1. 1,3-dimethylimidazol-2-ylidene adsorbed on bare RuO2(110), coverage 0.85 per nm², intact: rev-vdW-DF2 shortest bond from adsorbate C to surface Ru 2.08 Å
2. F at a subsurface interstitial site of Si-terminated C54-TiSi$_2$(111), axes a < b < c, the most weakly bound atom of an adsorbed layer of 10.3 F atoms/nm² (7 per cell), with the others left on the surface, most stable site 2.15 to 4.3 Å deep: rev-vdW-DF2 (remark: the clean surface is partly reconstructed; the layer reconstructs the surface, and other reconstructions may be lower; metastable, as a structure with a displaced host atom lies lower) vibrational frequency of F in the fixed host (lowest of three modes) 239 cm⁻¹, vibrational frequency of F in the fixed host (middle of three modes) 292 cm⁻¹, vibrational frequency of F in the fixed host (highest of three modes) 423 cm⁻¹
3. amorphous In-Ga-Zn-O (In:Ga:Zn = 3:1:2), O atom (bonded to 2 In, 1 Ga and 1 Zn; 3.48 Å from the defect) at an O vacancy (charge 0; the missing O was bonded to 1 In, 1 Ga and 2 Zn; nearest metals Ga at 1.8 Å, Zn at 1.9 Å, Zn at 2.4 Å, In at 2.5 Å and In at 3.4 Å): r2SCAN (remark: such values missed their lab check; a learned potential made the glass) quadrupole coupling C_Q of ¹⁷O 4.08 MHz, field-gradient asymmetry η 0.75
4. bare wz-ZnO(10$\bar{1}$0), reaction Zn* + WF6(g) → [1 W in Zn's place, with 4 F adsorbed]* + ZnF2(g) at a top Zn atom (originally bonded to 3 O), periodic surface cell, 1.34 nm² in area: rev-vdW-DF2//r²SCAN+rVV10 (remark: not checked against measurements) reaction energy of the conversion -0.45 eV
5. low-density a-InGaZnO$_4$ (ρ = 5.24 g/cm³), O atom (bonded to 2 In and 1 Ga; 2.02 Å from the defect) at an O vacancy (charge +2; the missing O was bonded to 1 In, 1 Ga and 1 Zn; nearest metals In at 2.2 Å, Zn at 2.2 Å, Ga at 2.8 Å, Zn at 3.1 Å and In at 3.5 Å): r2SCAN (remark: such values missed their lab check; a learned potential made the glass; includes a lasting rearrangement of the glass) quadrupole coupling C_Q of ¹⁷O 5.92 MHz, field-gradient asymmetry η 0.35
6. anatase (titanium(IV) oxide), $\mathrm{Ga_{Ti}}$ defect: r²SCAN with HSE06 band edges (remark: the host's gap is unsure; the carriers probably lie mostly on the host's atoms; this method missed its lab check) transition level above valence band (+3/+2) 0.70 eV, transition level below conduction band (+3/+2) 2.94 eV
7. α-quartz silicon(IV) oxide [#154], $\mathrm{Fe_{Si}}$ defect, charge -2, spin 2, about C2 symmetry, nucleus: O with 1 Si at 1.56 Å and 1 Fe at 1.95 Å, 1.95 Å from the atom with the most spin, mean of 2 alike: HSE06 net p spin on the atom (in its PAW sphere) 0.032 electrons
8. the reaction Ti(N(CH3)2)2(Cp)* → Ti(N(CH3)2)(Cp)* + N(CH3)2* on N/Ti-terminated TiN(100): harmonic transition-state theory on optB88-vdW//rev-vdW-DF2 (remark: the same calculation in rev-vdW-DF2 missed its lab check on barriers) log10 of the forward rate constant in s⁻¹ (200 °C) 0.6, log10 of the forward rate constant in s⁻¹ (300 °C) 2.9, log10 of the forward rate constant in s⁻¹ (400 °C) 4.6, log10 of the backward rate constant in s⁻¹ (300 °C, per site at unit coverages) 5.0
9. P at the Σ11 (113)[1$\bar{1}$0] STGB in fcc Rh, areal solute density 1.19 atoms/nm²: PBEsol (remark: the same calculation in r2SCAN missed its lab check) segregation energy from its most stable site in bulk Rh (negative if bound) (most stable site) -0.61 eV
10. step in which adsorbed CH$_3$CHC(O)CHCCC and adsorbed O react to give adsorbed CH$_2$CHC(O)CHCCC and adsorbed OH on Ir(211): harmonic transition-state theory on optB88-vdW//rev-vdW-DF2 (remark: the same calculation in rev-vdW-DF2 missed its lab check on barriers) log10 of the forward rate constant in s⁻¹ (200 °C, per site at unit coverages) -7.0, log10 of the forward rate constant in s⁻¹ (300 °C, per site at unit coverages) -3.6, log10 of the forward rate constant in s⁻¹ (400 °C, per site at unit coverages) -1.1, log10 of the backward rate constant in s⁻¹ (300 °C, per site at unit coverages) -4.7
11. bromellite (beryllium monoxide), $\mathrm{Li_{Be}}$ defect: r²SCAN with HSE06 band edges (remark: a further charge may be stable; this method missed its lab check) highest stable charge 0.00 e, lowest stable charge -1 e
12. cubic boron monoarsenide, $\mathrm{C_{i}}$ defect, net charge +1, 1 unpaired e⁻, 1E20 defects/cc, free-carrier scattering omitted: r²SCAN + T-matrix and Boltzmann transport (remark: this method missed its lab check on dopants that give free carriers; leaves out scattering by the defect's spin or reorientation) mean phonon-defect scattering rate from the force-constant change alone (1.5 THz) 0.68 ns⁻¹, mean phonon-defect scattering rate from the force-constant change alone (2 THz) 2.7 ns⁻¹, mean phonon-defect scattering rate from the force-constant change alone (3 THz) 30 ns⁻¹, mean phonon-defect scattering rate from the force-constant change alone (4 THz) 88 ns⁻¹, mean phonon-defect scattering rate from the force-constant change alone (6 THz) 43 ns⁻¹, mean phonon-defect scattering rate from the force-constant change alone (8 THz) 33 ns⁻¹